Simulation summary

Within r2SCAN ΔSCF on r2SCAN+rVV10 geometries, a surface Cu atom (bonded to 2 H and 9 Cu; 0.1 Å above the adsorbate-free surface's top heavy atom; one of 2 alike) beside reacted H2 (split into 2 × H (on Cu)) on pristine copper (111) substrate (surface coverage 1.14 nm⁻²) (remark: other products may be lower) is found to have a Cu 2p3/2 binding energy (referenced to the Fermi level, calibrated to one measured line) of 932.73 eV, a Cu 2p3/2 binding energy shift relative to the substrate peak of -0.07 eV, an initial-state contribution to the substrate-referenced copper 2p3/2 binding-energy shift of -0.09 eV and a final-state (screening) contribution to the Cu 2p3/2 binding energy shift from the substrate line of 0.02 eV.